compound & symmetry & theory & result \\
\hline
Al$_5$CuIr$_4$ & #123 & GGA-PBEsol & average DOS within approximately ±0.2 eV of the Fermi level 0.198 states/eV per atom; G$_{VRH}$ 111.8 GPa; Hill Young's modulus E$_H$ 286.6 GPa; C$_{11}$ 355.3 GPa; C$_{12}$ 146.1 GPa; C$_{13}$ 166.6 GPa \\
MgPtSc & #189 & PET-OMat-S (machine-learned potential) & formation energy from the elements -0.88 eV per atom \\